First-principles data

[rev-vdW-DF2] alpha-cristobalite SiO2 (101) surface carrying 4.9 × 10¹⁴ single silanols/cm², band of the Si-O stretch of OH bonded to Si (the higher in wavenumber of 2 such; one mode per cell) at the reacting site before the step Zn-O-H* + Hf(NMe2)4 → Zn-O-Hf(NMe2)3* + HNMe2 (earlier: ZnMe2 binds at O-H and loses Me as CH4, then H2O replaces the grafted group's Me with OH, releasing CH4), cell covering 1.6 square nanometres: mean length of the bonds involved in the stretch = 1.623 Å